Relaxed structures from a DFT study of these cases:
- a Ga dangling bond (backed by two As and one O) with Si in place of the Ga near the interface of Al2O3 on cation-terminated In0.5Ga0.5As(001)
- a Ga dangling bond (backed by two As and one O) near the interface of Al2O3 on cation-terminated In0.5Ga0.5As(001)

They can include metastable forms and reference structures, such as a clean host or a free molecule. Learned potentials proposed many of the starting structures, and made any amorphous part.

A periodic cell (Al58As48Ga27HIn28O98Si, charge +4), relaxed in r2SCAN:
261
Lattice="11.849 0 0 0 11.7451 0 0.4268 0.5867 31.418" pbc="T T T"
Ga 9.155 2.955 0.065
O 7.903 10.501 0.093
In 11.431 6.774 0.322
In 6.215 0.05 0.424
Si 2.629 3.556 0.891
Ga 2.865 9.237 0.936
Ga 9.016 9.305 0.948
As 10.304 4.696 1.547
As 4.393 4.906 1.509
As 7.615 1.834 1.689
As 7.577 7.425 1.685
As 1.662 1.672 1.835
As 1.522 7.528 1.92
As 10.597 10.847 1.9
As 4.448 10.687 1.98
In 5.889 3.317 3.064
Ga 8.984 0.373 3.216
In 11.844 3.291 3.185
Ga 8.942 6.03 3.183
In 5.973 8.95 3.218
Ga 2.978 6.031 3.272
Ga 3.089 0.379 3.443
In 0.061 9.17 3.382
As 7.627 10.504 4.591
As 10.3 1.82 4.712
As 1.624 4.63 4.743
As 7.547 4.638 4.654
As 4.338 7.564 4.693
As 10.277 7.575 4.663
As 4.485 1.858 4.751
As 1.719 10.588 4.798
In 6.051 0.237 6.115
Ga 8.946 9.067 6.133
In 11.909 0.329 6.182
Ga 3.038 3.222 6.219
Ga 8.924 3.241 6.179
In 6.004 6.142 6.15
In 11.897 6.169 6.171
Ga 3.057 9.084 6.215
As 7.604 1.722 7.622
As 4.406 4.7 7.638
As 10.304 4.693 7.633
As 1.666 7.619 7.635
As 7.582 7.629 7.618
As 4.436 10.566 7.627
As 10.31 10.552 7.59
As 1.675 1.758 7.659
Ga 3.048 0.276 9.11
Ga 8.976 0.266 9.105
In 6.007 3.212 9.098
In 11.911 3.231 9.121
Ga 3.041 6.157 9.107
Ga 8.957 6.169 9.099
In 6.001 9.09 9.125
In 11.9 9.096 9.091
As 1.65 10.56 10.542
As 10.337 1.734 10.569
As 4.408 1.756 10.557
As 1.659 4.721 10.558
As 7.605 4.701 10.55
As 4.41 7.596 10.568
As 10.336 7.606 10.567
As 7.615 10.546 10.566
In 6.052 0.321 12.039
Ga 3.031 3.247 12.011
Ga 8.987 3.246 12.027
Ga 2.992 9.054 11.99
Ga 8.961 9.059 12.05
In 11.931 0.272 12.086
In 6.038 6.161 12.086
In 11.934 6.165 12.103
As 4.391 10.527 13.342
As 1.651 1.84 13.474
As 7.63 1.829 13.485
As 4.407 4.677 13.484
As 10.353 4.663 13.543
As 10.314 10.504 13.497
As 7.655 7.599 13.568
As 1.664 7.659 13.554
Ga 3.078 0.291 14.765
Ga 8.993 0.318 14.917
In 5.976 9.155 14.9
In 5.982 3.227 15.02
Ga 3.055 6.14 14.966
In 11.928 3.233 15.122
Ga 9.021 6.09 15.097
In 11.803 9.013 15.088
As 1.609 10.722 16.195
As 4.515 1.498 16.314
As 7.443 10.786 16.292
As 4.503 7.586 16.383
As 10.378 1.6 16.5
As 7.649 4.565 16.532
As 1.768 4.718 16.486
As 10.383 7.467 16.686
Ga 2.908 9.083 17.417
Ga 8.752 9.141 17.521
Ga 3.085 2.919 17.645
In 6.426 6.47 17.812
In 0.448 0.488 18.033
Ga 8.89 2.84 18.019
O 1.532 8.033 18.14
In 6.096 0.41 18.322
In 0.532 6.208 18.34
O 7.381 8.19 18.406
O 1.642 2.127 18.582
O 7.871 1.51 18.919
O 4.356 3.358 18.936
H 9.659 3.739 19.018
O 2.816 10.062 19.078
O 8.749 10.202 19.12
O 3.385 6.053 19.504
O 4.344 0.729 19.585
Al 1.362 9.016 19.584
O 5.742 10.285 19.674
O 0.769 4.624 19.758
Al 4.592 4.866 19.785
O 6.091 5.848 19.792
Al 7.233 9.326 19.783
O 11.498 9.331 19.804
O 11.7 11.751 19.952
Al 1.183 2.956 20.074
Al 10.211 10.648 20.122
Al 4.048 10.814 20.146
O 11.823 6.956 20.45
Al 4.4 2.276 20.568
Al 8.057 1.492 20.741
O 11.494 2.497 20.805
O 6.306 2.225 20.887
O 2.296 8.349 20.933
Al 3.129 6.844 20.995
O 9.616 0.5 21.104
O 2.636 2.948 21.085
Al 0.512 5.517 21.24
O 7.213 8.233 21.215
Al 11.025 8.336 21.313
O 4.785 4.053 21.372
Al 6.232 6.728 21.36
O 9.613 9.543 21.402
O 8.601 3.117 21.486
Al 11.463 0.839 21.62
O 3.212 10.642 21.8
Al 10.333 3.289 21.921
Al 6.747 3.72 21.893
O 7.384 11.948 21.905
O 2.166 5.682 21.994
O 4.586 6.936 21.989
O 4.336 1.226 22.153
O 11.009 4.91 22.215
O 1.279 0.946 22.374
Al 3.115 4.097 22.435
O 6.968 5.465 22.366
O 9.928 7.391 22.47
Al 8.528 8.564 22.494
O 0.358 9.044 22.488
Al 2.176 9.265 22.466
Al 6.021 1.125 22.568
Al 9.015 11.509 22.801
Al 2.905 12.141 22.791
O 10.895 11.444 23.027
O 11.049 2.356 23.251
O 6.543 2.732 23.346
Al 10.313 6.004 23.456
O 1.643 3.77 23.595
O 2.913 8.104 23.618
O 4.2 4.75 23.723
O 8.56 9.98 23.665
Al 1.068 2.085 23.772
Al 3.864 6.573 23.784
Al 11.801 10.184 23.799
O 8.884 1.203 23.925
O 7.693 7.688 23.873
Al 7.31 5.992 24.06
O 1.77 10.301 24.079
O 6.206 0.49 24.331
O 2.825 1.297 24.344
O 8.986 5.19 24.253
O 11.728 6.354 24.488
Al 7.38 1.807 24.561
Al 1.205 5.128 24.703
O 5.335 6.829 24.736
Al 10.359 1.732 24.888
Al 2.37 8.938 25.086
Al 8.256 8.927 25.096
O 12.135 1.508 25.234
O 2.651 5.996 25.217
O 10.972 9.488 25.198
Al 5.083 4.604 25.258
O 6.832 4.78 25.265
O 6.387 9.544 25.5
Al 8.584 4.149 25.724
O 10.295 3.407 25.837
O 9.422 7.56 25.824
Al 11.36 7.72 25.783
Al 6.074 11.261 25.771
Al 3.694 1.444 25.868
Al 5.386 8.151 25.897
O 4.583 3.025 26.043
O 7.866 2.506 26.058
O 9.805 0.517 26.222
O 1.215 8.299 26.237
O 3.715 8.741 26.206
O 1.128 4.322 26.298
O 4.588 11.798 26.509
O 8.605 9.8 26.64
Al 10.315 10.528 26.63
Al 0.726 1.046 26.831
Al 2.67 5.215 26.927
O 4.562 5.352 26.914
O 12.113 11.146 26.972
O 2.409 1.429 27.149
Al 11.529 3.712 27.129
O 11.141 6.445 27.146
O 6.598 7.565 27.167
O 6.98 11.973 27.169
Al 8.494 1.209 27.31
O 8.67 4.997 27.308
Al 9.373 6.586 27.29
Al 2.62 8.12 27.594
Al 4.816 3.615 27.809
Al 7.38 9.183 27.794
O 11.595 2.099 27.877
O 1.976 6.485 27.966
O 10.819 9.411 28.125
Al 5.609 6.329 28.169
O 3.056 3.978 28.315
O 4.193 7.572 28.411
Al 5.491 11.893 28.353
O 4.863 2 28.519
O 8.842 2.546 28.524
O 6.249 4.551 28.519
Al 12.193 6.242 28.513
O 5.851 9.865 28.458
Al 12.228 10.377 28.525
Al 8.001 4.072 28.704
O 1.943 9.487 28.69
O 9.305 11.931 28.733
Al 3.172 1.502 28.76
O 12.117 4.487 28.8
O 9.1 7.085 28.955
O 3.798 11.645 29.136
Al 10.525 1.422 29.179
O 8.338 9.413 29.307
Al 10.052 8.517 29.433
Al 1.761 3.794 29.534
Al 5.163 8.563 29.489
O 11.831 11.753 29.591
O 11.689 7.357 29.709
O 6.179 7.121 29.769
Al 2.954 10.35 29.849
Al 8.16 11.106 29.761
O 6.622 12.016 29.805
O 2 2.093 29.928
O 8.478 4.627 30.352
O 10.718 2.282 30.734
In 7.927 6.666 30.739
O 4.109 9.283 30.679
O 2.211 4.633 31.05
O 10.386 8.855 31.155
In 0.754 0.837 31.346
O 2.106 10.853 31.3

A periodic cell (Al58As48Ga27HIn28O98Si, charge +2), relaxed in HSE06:
261
Lattice="11.849 0 0 0 11.7451 0 0.4268 0.5867 31.418" pbc="T T T"
Ga 9.099 2.986 0.05
O 7.92 10.615 0.12
In 11.338 6.717 0.299
In 6.187 0.056 0.457
Si 2.68 3.503 0.824
Ga 2.892 9.217 0.908
Ga 9.008 9.324 0.853
As 10.264 4.681 1.582
As 4.493 4.778 1.556
As 7.623 1.82 1.702
As 1.517 7.493 1.834
As 7.574 7.461 1.765
As 1.682 1.69 1.851
As 10.613 10.816 1.896
As 4.46 10.649 2.005
Ga 9.023 0.366 3.223
In 5.975 3.234 3.184
In 11.841 3.307 3.204
Ga 8.949 6.047 3.244
Ga 2.999 6.101 3.261
In 6.004 8.969 3.301
In 0.09 9.133 3.363
Ga 3.106 0.35 3.461
As 7.66 10.528 4.625
As 10.329 1.812 4.726
As 1.671 4.634 4.706
As 7.566 4.65 4.713
As 4.358 7.568 4.723
As 10.316 7.573 4.686
As 4.491 1.816 4.792
As 1.713 10.57 4.796
In 6.08 0.225 6.174
In 11.921 0.312 6.205
Ga 3.051 3.22 6.236
Ga 8.956 3.229 6.212
In 6.006 6.138 6.203
In 0.089 6.156 6.185
Ga 3.054 9.083 6.239
Ga 8.972 9.068 6.159
As 10.343 4.683 7.646
As 7.596 7.635 7.636
As 4.45 10.548 7.648
As 10.331 10.543 7.618
As 7.62 1.73 7.655
As 1.679 1.756 7.667
As 4.415 4.684 7.666
As 1.674 7.618 7.659
Ga 3.06 0.272 9.113
Ga 8.988 0.259 9.122
In 6.017 3.204 9.131
In 11.925 3.216 9.149
Ga 3.05 6.15 9.123
Ga 8.978 6.162 9.1
In 11.911 9.088 9.122
In 6.011 9.08 9.152
As 4.419 1.739 10.575
As 10.351 1.717 10.593
As 1.666 4.715 10.577
As 7.619 4.702 10.562
As 4.427 7.579 10.589
As 10.346 7.593 10.584
As 7.62 10.547 10.585
As 1.663 10.562 10.557
In 6.055 0.308 12.049
Ga 3.036 3.233 12.007
Ga 8.991 3.234 12.025
Ga 3.007 9.049 11.987
Ga 8.965 9.047 12.043
In 11.944 0.26 12.096
In 6.05 6.147 12.095
In 11.942 6.156 12.105
As 4.404 10.513 13.363
As 1.659 1.828 13.49
As 7.629 1.82 13.499
As 10.365 4.649 13.546
As 4.42 4.657 13.49
As 10.322 10.491 13.502
As 7.653 7.596 13.581
As 1.666 7.657 13.558
Ga 3.082 0.28 14.756
Ga 8.995 0.297 14.895
Ga 3.06 6.128 14.935
In 5.989 9.146 14.902
In 5.972 3.202 15.015
In 11.935 3.231 15.105
Ga 9.024 6.073 15.067
In 11.811 9.006 15.073
As 1.613 10.709 16.208
As 4.513 1.478 16.335
As 7.466 10.764 16.307
As 4.507 7.567 16.376
As 10.374 1.6 16.485
As 7.646 4.553 16.52
As 1.773 4.715 16.485
As 10.394 7.441 16.674
Ga 2.906 9.057 17.408
Ga 8.763 9.104 17.495
Ga 3.08 2.917 17.627
In 6.422 6.448 17.789
In 0.43 0.507 17.991
Ga 8.876 2.829 17.998
O 1.534 8.008 18.151
In 6.101 0.393 18.271
In 0.506 6.197 18.293
O 7.382 8.161 18.385
O 1.63 2.13 18.577
O 7.855 1.502 18.919
O 4.347 3.343 18.943
H 9.644 3.717 19.018
O 2.835 10.025 19.082
O 8.766 10.152 19.116
O 3.387 6.03 19.514
O 4.37 0.709 19.593
Al 1.375 8.991 19.584
Al 7.235 9.298 19.748
O 5.75 10.26 19.667
O 0.741 4.628 19.752
Al 4.593 4.848 19.785
O 6.085 5.834 19.781
O 11.526 9.339 19.837
O 11.675 11.76 19.911
Al 1.18 2.965 20.061
Al 10.213 10.632 20.109
Al 4.065 10.796 20.131
O 11.823 6.964 20.459
Al 4.403 2.26 20.557
Al 8.053 1.485 20.733
O 11.505 2.494 20.825
O 6.308 2.221 20.896
O 2.302 8.334 20.942
Al 3.124 6.824 20.993
O 9.614 0.491 21.096
O 2.63 2.942 21.076
Al 0.494 5.519 21.231
O 7.222 8.214 21.191
Al 6.233 6.714 21.342
Al 11.038 8.341 21.325
O 4.782 4.039 21.375
O 9.624 9.546 21.41
O 8.607 3.103 21.49
Al 11.469 0.819 21.577
O 3.218 10.64 21.79
Al 10.335 3.282 21.931
Al 6.754 3.703 21.891
O 7.391 11.953 21.916
O 2.155 5.671 21.995
O 4.586 6.922 21.98
O 4.34 1.226 22.16
O 10.996 4.911 22.217
O 1.277 0.937 22.37
Al 3.114 4.087 22.417
O 6.968 5.449 22.351
O 9.922 7.391 22.46
Al 8.526 8.556 22.481
O 0.37 9.039 22.511
Al 2.187 9.265 22.457
Al 6.025 1.123 22.571
Al 9.028 11.495 22.781
Al 2.908 12.136 22.784
O 10.912 11.448 23.002
O 11.046 2.373 23.278
O 6.561 2.721 23.347
Al 10.304 6.019 23.461
O 1.651 3.75 23.588
O 2.931 8.111 23.61
O 4.184 4.75 23.712
O 8.578 9.97 23.656
Al 1.051 2.076 23.759
Al 3.862 6.571 23.763
O 7.647 7.685 23.837
Al 11.824 10.208 23.793
O 8.901 1.17 23.932
Al 7.307 5.985 24.038
O 1.796 10.312 24.065
O 8.982 5.18 24.249
O 6.212 0.49 24.348
O 2.829 1.274 24.346
O 11.76 6.354 24.44
Al 7.397 1.786 24.55
Al 1.215 5.121 24.668
O 5.31 6.817 24.735
Al 10.355 1.718 24.897
Al 8.206 8.941 25.078
Al 2.4 8.953 25.068
O 12.135 1.498 25.234
Al 5.071 4.634 25.244
O 2.641 5.997 25.207
O 11.023 9.536 25.212
O 6.823 4.785 25.251
O 6.375 9.552 25.383
O 9.49 7.563 25.596
Al 8.577 4.145 25.718
Al 11.398 7.745 25.7
O 10.291 3.396 25.844
Al 6.122 11.243 25.793
Al 3.72 1.435 25.854
Al 5.402 8.176 25.869
O 7.883 2.511 26.029
O 4.582 3.033 26.027
O 9.801 0.509 26.25
O 1.241 8.307 26.206
O 3.727 8.764 26.203
O 1.113 4.334 26.273
O 4.629 11.805 26.522
O 8.6 9.71 26.677
Al 10.299 10.505 26.653
Al 0.736 1.039 26.824
Al 2.64 5.236 26.913
O 4.527 5.354 26.899
O 12.119 11.156 27.009
O 2.423 1.415 27.134
Al 11.534 3.691 27.105
O 11.133 6.482 27.067
Al 9.368 6.636 27.077
O 6.547 7.513 27.105
O 7 12.025 27.176
Al 8.505 1.27 27.33
O 8.677 5.046 27.276
Al 2.611 8.132 27.574
Al 4.791 3.627 27.779
O 11.61 2.095 27.877
O 1.934 6.508 27.969
Al 7.62 8.872 28.006
Al 5.583 6.338 28.117
O 10.827 9.444 28.177
O 3.034 3.99 28.279
Al 5.533 11.931 28.334
O 4.169 7.583 28.406
O 4.854 2.023 28.514
O 8.778 2.646 28.515
O 6.209 4.582 28.504
Al 12.134 6.231 28.457
O 8.847 7.47 28.477
O 6.034 9.775 28.471
Al 12.217 10.405 28.561
Al 3.185 1.481 28.74
Al 7.971 4.176 28.698
O 1.927 9.486 28.704
O 12.117 4.479 28.758
O 9.295 12.033 28.769
O 3.835 11.626 29.098
Al 10.578 1.43 29.212
Al 9.981 8.498 29.423
Al 5.189 8.575 29.439
Al 1.759 3.781 29.494
O 8.428 9.52 29.496
O 11.84 11.786 29.633
O 6.177 7.114 29.742
O 11.419 7.176 29.693
Al 2.984 10.343 29.824
Al 8.143 11.191 29.775
O 6.589 12.058 29.831
O 2.021 2.087 29.91
O 8.336 4.699 30.412
O 4.139 9.281 30.649
O 10.695 2.356 30.722
O 2.279 4.615 30.999
O 10.44 8.86 31.144
In 7.189 6.297 31.306
O 2.159 10.866 31.276
In 0.801 0.814 31.385

A periodic cell (Al58As48Ga27HIn28O98Si, charge +1, net moment 1 μB), relaxed in HSE06:
261
Lattice="11.849 0 0 0 11.7451 0 0.4268 0.5867 31.418" pbc="T T T"
In 0.455 0.206 0.046
Ga 9.065 2.991 0.032
O 7.923 10.627 0.14
In 11.331 6.702 0.31
In 6.17 0.071 0.462
Si 2.968 3.24 0.491
Ga 2.916 9.192 0.926
Ga 8.993 9.314 0.874
As 10.247 4.674 1.585
As 4.482 4.751 1.588
As 7.632 1.811 1.713
As 1.714 1.725 1.848
As 1.521 7.48 1.839
As 7.558 7.463 1.758
As 10.607 10.801 1.903
As 4.473 10.637 2.021
In 11.879 3.289 3.144
Ga 9.038 0.37 3.232
In 5.987 3.243 3.172
Ga 3.053 6.096 3.227
Ga 8.94 6.058 3.233
In 6.029 8.964 3.312
Ga 3.071 0.358 3.417
In 0.1 9.128 3.362
As 7.668 10.538 4.639
As 10.342 1.841 4.716
As 1.691 4.635 4.671
As 7.57 4.654 4.718
As 4.358 7.587 4.733
As 10.32 7.571 4.688
As 4.487 1.806 4.767
As 1.716 10.573 4.798
In 6.074 0.24 6.161
In 11.919 0.324 6.182
Ga 3.056 3.221 6.203
Ga 8.963 3.234 6.205
In 0.111 6.144 6.154
In 6.003 6.146 6.19
Ga 3.06 9.094 6.238
Ga 8.982 9.072 6.155
As 10.356 4.691 7.639
As 7.601 7.636 7.635
As 10.339 10.552 7.617
As 7.621 1.736 7.653
As 1.685 1.761 7.655
As 4.416 4.683 7.657
As 1.678 7.617 7.653
As 4.454 10.559 7.653
Ga 3.062 0.281 9.104
Ga 8.989 0.264 9.111
In 6.019 3.211 9.118
In 11.932 3.218 9.133
Ga 3.053 6.15 9.11
Ga 8.986 6.166 9.089
In 6.016 9.084 9.141
In 11.917 9.09 9.108
As 4.421 1.747 10.575
As 10.355 1.723 10.588
As 1.67 4.716 10.574
As 7.623 4.705 10.558
As 4.429 7.582 10.584
As 10.35 7.599 10.581
As 7.623 10.549 10.582
As 1.667 10.564 10.553
In 6.057 0.311 12.038
Ga 3.039 3.238 12.002
Ga 8.994 3.237 12.017
Ga 8.968 9.05 12.037
Ga 3.01 9.052 11.978
In 11.946 0.263 12.085
In 6.052 6.15 12.084
In 11.945 6.159 12.094
As 4.406 10.516 13.36
As 1.661 1.829 13.488
As 7.63 1.822 13.496
As 4.422 4.662 13.49
As 10.367 4.654 13.543
As 10.324 10.495 13.5
As 7.654 7.598 13.579
As 1.669 7.659 13.556
Ga 3.083 0.282 14.752
Ga 8.995 0.299 14.89
Ga 3.06 6.13 14.935
In 5.989 9.147 14.896
In 5.972 3.204 15.01
In 11.937 3.234 15.097
Ga 9.024 6.076 15.063
In 11.811 9.007 15.067
As 1.613 10.71 16.207
As 4.511 1.483 16.336
As 7.464 10.766 16.306
As 4.507 7.57 16.377
As 10.373 1.605 16.482
As 7.646 4.555 16.52
As 1.77 4.718 16.487
As 10.393 7.444 16.673
Ga 2.905 9.059 17.408
Ga 8.759 9.105 17.493
Ga 3.076 2.92 17.631
In 6.419 6.447 17.792
In 0.427 0.511 17.985
Ga 8.874 2.832 17.996
O 1.532 8.01 18.153
In 6.099 0.396 18.269
In 0.503 6.198 18.298
O 7.381 8.161 18.387
O 1.625 2.133 18.582
O 7.853 1.504 18.918
O 4.345 3.345 18.946
H 9.642 3.715 19.02
O 2.835 10.026 19.084
O 8.764 10.153 19.113
O 3.381 6.028 19.517
O 4.367 0.71 19.594
Al 1.375 8.994 19.586
O 5.748 10.26 19.669
O 0.731 4.626 19.758
Al 4.589 4.848 19.791
O 6.082 5.835 19.784
Al 7.234 9.298 19.751
O 11.528 9.341 19.842
O 11.674 11.762 19.905
Al 1.175 2.965 20.069
Al 10.211 10.632 20.108
Al 4.063 10.798 20.133
O 11.816 6.963 20.459
Al 4.402 2.26 20.561
Al 8.051 1.486 20.733
O 11.501 2.494 20.839
O 6.306 2.222 20.893
O 2.297 8.334 20.944
Al 3.116 6.822 20.997
O 9.612 0.489 21.088
O 2.628 2.942 21.079
Al 0.482 5.519 21.237
O 7.217 8.213 21.192
Al 6.228 6.713 21.349
Al 11.035 8.34 21.329
O 4.778 4.037 21.379
O 9.618 9.541 21.404
O 8.605 3.101 21.494
Al 11.47 0.813 21.572
O 3.212 10.642 21.789
Al 10.331 3.281 21.949
Al 6.75 3.702 21.896
O 7.39 11.951 21.91
O 2.145 5.669 21.994
O 4.58 6.919 21.979
O 4.338 1.22 22.16
O 10.985 4.914 22.225
O 1.273 0.941 22.373
Al 3.106 4.087 22.423
O 6.962 5.447 22.357
O 9.919 7.39 22.46
Al 8.523 8.553 22.483
O 0.367 9.035 22.517
Al 2.183 9.265 22.459
Al 6.023 1.115 22.574
Al 9.032 11.49 22.777
Al 2.902 12.136 22.789
O 10.916 11.439 22.983
O 11.04 2.385 23.302
O 6.559 2.713 23.344
Al 10.29 6.023 23.476
O 1.644 3.75 23.588
O 2.93 8.114 23.608
O 4.18 4.75 23.715
O 8.582 9.967 23.652
Al 1.041 2.077 23.768
Al 3.857 6.571 23.774
O 7.65 7.685 23.838
Al 11.822 10.209 23.798
O 8.911 1.157 23.926
Al 7.288 5.989 24.051
O 1.796 10.315 24.063
O 6.221 0.48 24.343
O 2.826 1.276 24.347
O 8.97 5.181 24.263
O 11.752 6.359 24.442
Al 7.407 1.776 24.539
Al 1.201 5.122 24.669
O 5.317 6.83 24.72
Al 10.342 1.727 24.925
Al 8.21 8.944 25.082
Al 2.401 8.954 25.069
O 12.127 1.487 25.24
O 2.628 6.002 25.196
O 11.023 9.549 25.221
Al 5.062 4.617 25.25
O 6.81 4.782 25.257
O 6.38 9.552 25.379
O 9.49 7.568 25.594
Al 8.566 4.15 25.742
Al 11.395 7.752 25.71
Al 6.131 11.242 25.799
Al 3.72 1.428 25.859
O 10.288 3.404 25.873
Al 5.407 8.178 25.871
O 7.896 2.507 26.002
O 4.577 3.026 26.025
O 1.24 8.315 26.205
O 3.728 8.759 26.2
O 9.793 0.519 26.268
O 1.104 4.331 26.268
O 4.631 11.796 26.511
O 8.602 9.719 26.676
Al 10.297 10.517 26.672
Al 0.738 1.037 26.831
Al 2.631 5.234 26.909
O 4.51 5.361 26.881
O 12.116 11.159 27.035
O 2.425 1.402 27.131
Al 11.537 3.689 27.128
O 11.128 6.493 27.072
Al 9.362 6.646 27.084
O 6.543 7.513 27.106
O 7.005 12.026 27.179
O 8.649 5.067 27.29
Al 8.494 1.297 27.359
Al 2.615 8.131 27.579
Al 4.772 3.628 27.785
O 11.61 2.083 27.891
O 1.928 6.51 27.959
Al 7.623 8.887 28.015
Al 5.567 6.348 28.124
O 10.828 9.451 28.191
O 3.018 3.982 28.256
Al 5.542 11.929 28.342
O 4.167 7.587 28.41
O 4.85 2.014 28.495
O 8.613 2.667 28.512
O 6.157 4.609 28.516
Al 12.13 6.236 28.463
O 8.846 7.497 28.471
O 6.029 9.775 28.46
Al 12.23 10.392 28.582
Al 3.185 1.472 28.742
Al 7.911 4.214 28.726
O 1.94 9.48 28.71
O 12.113 4.481 28.752
O 9.324 12.073 28.797
O 3.84 11.617 29.097
Al 10.676 1.365 29.268
Al 9.975 8.505 29.439
Al 5.201 8.572 29.443
Al 1.759 3.783 29.502
O 8.436 9.553 29.49
O 6.183 7.119 29.748
O 11.42 7.184 29.696
O 11.89 11.759 29.686
Al 3.002 10.331 29.835
Al 8.167 11.221 29.798
O 6.595 12.054 29.835
O 2.004 2.073 29.886
O 8.281 4.717 30.44
O 10.675 2.378 30.707
O 4.157 9.272 30.655
O 2.299 4.588 30.983
O 10.434 8.858 31.157
O 2.184 10.838 31.29
In 7.025 6.234 31.4
